Computed values

BaSb2O6 (space group Pbam)
functional: DFT-PBEsol
lowest Γ-point phonon frequency excluding acoustic modes (imaginary reported as negative): 65.16 cm-1
ε∞ (isotropic average): 4.599
long-wavelength refractive index n∞ averaged over polarisation directions: 2.144

B3N2Sb (space group No. 115)
functional: DFT (r2SCAN)
lowest Γ-point phonon frequency excluding acoustic modes (imaginary reported as negative): -178.9 cm-1

Au2K2RbCsSb2 (space group No. 6), (001) biaxial strain, ε = -1.5%
functional: DFT (r2SCAN)
lowest Γ-point phonon frequency excluding acoustic modes (imaginary reported as negative): 34.66 cm-1

MoOBr2I2 (space group No. 12)
functional: DFT (LDA)
lowest Γ-point phonon frequency excluding acoustic modes (imaginary reported as negative): 57.47 cm-1

In2Ga3As2Sb3 (space group R3m), -0.5% biaxial strain in the (10-10) plane
functional: DFT-PBEsol
lowest Γ-point phonon frequency excluding acoustic modes (imaginary reported as negative): 27.66 cm-1

HfMg2GeSe6 (space group No. 146)
functional: DFT-PBEsol
lowest Γ-point phonon frequency excluding acoustic modes (imaginary reported as negative): 49.90 cm-1

lanthanum nickel phosphide LaNiP (space group No. 109), in the LaNiAs lattice
functional: DFT-PBEsol
lowest Γ-point phonon frequency excluding acoustic modes (imaginary reported as negative): 84.07 cm-1

zirconium cobalt nickel silicide ZrCoNiSi2 (space group No. 119), +2% [001] uniaxial strain, lateral dimensions fixed
functional: PET-OMat-S (machine-learned potential)
lowest Γ-point phonon frequency excluding acoustic modes (imaginary reported as negative): 153.6 cm-1

BaSr3Hg4In4 (space group Pm)
functional: PET-OMat-S (machine-learned potential)
lowest Γ-point phonon frequency excluding acoustic modes (imaginary reported as negative): 31.29 cm-1

TeSe2 (space group No. 5), +1.6% [010] uniaxial strain, lateral dimensions fixed
functional: rVV10
remark: doubtful: it relaxed to a cell whose proportions differ from the given one's by over 8%
lowest Γ-point phonon frequency excluding acoustic modes (imaginary reported as negative): 100.2 cm-1

vanadium selenide VSe2 (space group No. 194), in the VS2 lattice
functional: rVV10
lowest Γ-point phonon frequency excluding acoustic modes (imaginary reported as negative): 38.56 cm-1

Mg2Cd3S4Se (space group No. 160)
functional: hybrid DFT (HSE06)
lowest Γ-point phonon frequency excluding acoustic modes (imaginary reported as negative): 29.38 cm-1

Sr2PdZn (space group R3m)
functional: PET-OMat-S (machine-learned potential)
lowest Γ-point phonon frequency excluding acoustic modes (imaginary reported as negative): 67.34 cm-1

PbSi3C3Sn (space group No. 6)
functional: PET-OMAD-S (machine-learned potential)
remark: doubtful: it relaxed to a cell whose proportions differ from the given one's by over 8%
lowest Γ-point phonon frequency excluding acoustic modes (imaginary reported as negative): 76.14 cm-1

RbICl2 (space group No. 166)
functional: HSE03
lowest Γ-point phonon frequency excluding acoustic modes (imaginary reported as negative): 27.81 cm-1

Zn2SeTe (space group P3m1)
functional: PET-OMAD-S (machine-learned potential)
lowest Γ-point phonon frequency excluding acoustic modes (imaginary reported as negative): 44.38 cm-1
lattice thermal conductivity (κxx + κyy + κzz)/3 at room temperature: 10.58 W/m-K
300 K lattice thermal conductivity (LTC) transverse to the c axis: 10.81 W/m-K
κph ∥ c at room temperature: 10.12 W/m-K
average lattice thermal conductivity of the isotopically pure crystal at room temperature: 11.01 W/m-K

intermetallic W2TaAl3 (space group No. 65)
functional: HISS
lowest Γ-point phonon frequency excluding acoustic modes (imaginary reported as negative): 91.79 cm-1

Zr3SSe5 (space group No. 156), +2% (0001) biaxial strain, out-of-plane dimension fixed
functional: rVV10
lowest Γ-point phonon frequency excluding acoustic modes (imaginary reported as negative): 19.25 cm-1

NbRh5 (space group Cmmm)
functional: DFT-PBEsol
lowest Γ-point phonon frequency excluding acoustic modes (imaginary reported as negative): 152.6 cm-1

SrGeNb2O8 (space group No. 12), (001) biaxial strain, ε = -1%
functional: DFT-PBEsol
lowest Γ-point phonon frequency excluding acoustic modes (imaginary reported as negative): 55.12 cm-1

sodium titanium selenide NaTiSe2 (space group No. 119)
functional: DFT (r2SCAN)
lowest Γ-point phonon frequency excluding acoustic modes (imaginary reported as negative): 52.85 cm-1

InGaB2N4 (space group I-42m), +1.6% biaxial strain in the (110) plane
functional: DFT (r2SCAN)
lowest Γ-point phonon frequency excluding acoustic modes (imaginary reported as negative): 203.5 cm-1
lattice thermal conductivity (κxx + κyy + κzz)/3 at room temperature: 17.15 W/m-K
average lattice thermal conductivity of the isotopically pure crystal at room temperature: 17.29 W/m-K

ordered PbSi0.25Ge0.75 (space group No. 156), in the Sn4SiGe3 lattice
functional: DFT (r2SCAN)
lowest Γ-point phonon frequency excluding acoustic modes (imaginary reported as negative): 16.35 cm-1

LaYAgZn (space group F-43m)
functional: DFT-PBEsol
lowest Γ-point phonon frequency excluding acoustic modes (imaginary reported as negative): 76.19 cm-1

intermetallic VAu4 (space group No. 139), (001) biaxial strain, ε = -1.5%
functional: DFT-PBEsol
lowest Γ-point phonon frequency excluding acoustic modes (imaginary reported as negative): 40.67 cm-1

GeBi2Se4 (space group No. 166)
functional: DFT (LDA)
lowest Γ-point phonon frequency excluding acoustic modes (imaginary reported as negative): 36.25 cm-1

La4Se3SCl4 (space group No. 6), (001) biaxial strain, ε = +2.4%
functional: DFT (r2SCAN)
lowest Γ-point phonon frequency excluding acoustic modes (imaginary reported as negative): 46.67 cm-1
ε∞ (isotropic average): 6.048
long-wavelength refractive index n∞ averaged over polarisation directions: 2.459

potassium thallium chloride K2TlCl3 (space group No. 71), (100) biaxial strain, ε = +1.5%
functional: DFT (LDA)
lowest Γ-point phonon frequency excluding acoustic modes (imaginary reported as negative): 50.44 cm-1

Sn2CdZnMg2O8 (space group No. 44)
functional: hybrid DFT (HSE06)
lowest Γ-point phonon frequency excluding acoustic modes (imaginary reported as negative): 120.7 cm-1

intermetallic Ti2Co (space group No. 140)
functional: DFT-PBEsol
lowest Γ-point phonon frequency excluding acoustic modes (imaginary reported as negative): 124.9 cm-1

iridium boride IrB2 (space group No. 59)
functional: DFT-PBEsol
lowest Γ-point phonon frequency excluding acoustic modes (imaginary reported as negative): 64.74 cm-1

InB3As4 (space group No. 160), at a pressure of 10 GPa
functional: DFT-PBEsol
lowest Γ-point phonon frequency excluding acoustic modes (imaginary reported as negative): 28.67 cm-1